## CsCr2As2 (I4/mmm)
r2SCAN results
volume: 27 Å³ per atom